DFT results

Compound & Space group & System & Method & Remark & Result \\
\hline
Mn2AlPd9 & P-3m1 & - & MACE-MPA-0 (machine-learned potential) & - & volume 15.2 Å³ per atom \\
SrLa2SnO6 & R3 & - & PBEsol & without LO-TO splitting & ω_max(Γ) 576 cm-1 \\
TiAs2S6 & R3 & -0.75% biaxial strain in the (0001) plane & HSE06+D3 & - & strain along the (0001) plane normal 0.084 % \\
Ru2GeSn & P4/mmm & - & optB86b-vdW & - & E_form -0.13 eV per atom \\
ordered Mg0.4Cd0.6Te & I-4m2 & +1.6% uniaxial strain along [100] & PET-OMat-S (machine-learned potential) & - & strain energy per atom 1.063 meV atom⁻¹; uniaxial stress σ (positive in tension) 0.593 GPa \\
ordered Al0.5Ga0.5VO4 & C2/m & - & PET-OMAD-S (machine-learned potential) & - & volume 11.1 Å³ per atom \\
Cd3Sn3Se2Te4 & C2/m & - & PBEsol & - & density of states within about 0.4 eV of the Fermi energy 0.227 states/eV per atom; G_VRH 20.18 GPa; E_Hill 53.73 GPa; ν (Hill average) 0.332; longitudinal acoustic velocity (polycrystalline average) 3.411 km s⁻¹; v_t (polycrystal) 1.712 km s⁻¹ \\
NbVB8 & C2/m & at 12 GPa & revTPSS & - & density of states within about 0.2 eV of the Fermi energy 0.289 states/eV per atom \\
Zn3S2Se & P-4m2 & - & RS-DDH & - & calculated min. direct gap 3.042 eV \\
TiNbGa6 & P4/mmm & - & r2SCAN & - & E_form -0.38 eV per atom \\
Cd5Cu & P-3m1 & on the lattice of Ag5Cu & optPBE-vdW & - & density of states within about 0.2 eV of the Fermi energy 0.269 states/eV per atom \\
Mg4IrAgGe2 & P-6m2 & - & r2SCAN & - & crystallographic density D_x 6.206 g cm⁻³; average nearest-neighbour interatomic distance 2.649 angstrom; a 4.388 angstrom; lattice parameter c 8.708 angstrom; average distance from the Ag site to its 3 nearest neighbors 2.533 angstrom \\
MgZr3 & P63/mmc & - & SG4 & - & volume 21.8 Å³ per atom \\
Pd2GeO6 & C2/m & - & LDA & doubtful: it includes the strain energy of another functional's geometry & E_form -1.07 eV per atom \\
Ru3PtCu2Al6 & I4mm & - & r2SCAN & - & volume 13.3 Å³ per atom \\
CdSnO2 & I-42d & - & PBEsol & - & density of states within about 0.2 eV of the Fermi energy 0.187 states/eV per atom \\